| Formula | Case | Theory | Remark | Core-level In 3d binding-energy shift (relative to its element's mean in the defect-free film) [eV] |
|---|---|---|---|---|
| amorphous In-Zn oxide (In:Zn = 5:1) | In atom (neighbours O at 2.11, 2.16, 2.19 and 2.24 Å; H at 1.78 Å; nearest metal In at 3.17 Å; 1.78 Å from the defect) at an O vacancy holding two H (charge +2; as one H on metal and a hydroxyl; the missing O was bonded to 3 In; nearest metals In at 2.0 Å, In at 2.3 Å, In at 2.7 Å, Zn at 2.8 Å and In at 3.5 Å) | HSE06 ΔSCF on r2SCAN geometries | not checked against measurements; a learned potential made the glass; without the cell's charged background, about 0.2 eV higher per unit of positive charge | 0.35 |
| a-In–Ga–Zn–O with cation ratio In:Ga:Zn = 5:1:6 | In atom (with a share of the trapped electrons; neighbours O at 2.15, 2.17, 2.24 and 2.49 Å; nearest metal Zn at 2.72 Å; 3.1 Å from the defect) at interstitial H (charge -1; as a hydroxyl; nearest metals Zn at 2.4 Å, Zn at 2.4 Å, In at 2.6 Å, In at 2.7 Å and Ga at 3.1 Å) | LAK ΔSCF on r2SCAN geometries | not checked against measurements; a learned potential made the glass; it may ionize in a larger cell; metals trap two of the electrons, and in HSE06 such forms are almost never as stable as charge +1; without the cell's charged background, about 0.2 eV higher per unit of positive charge | -0.58 |